| Compound | Space group | Method | Lowest zone-center optical phonon frequency (negative if imaginary) [cm-1] |
|---|---|---|---|
| tetragonal K5Co2S4Br | I4mm, #107 | PET-OMat-S (machine-learned potential) | 69.06 |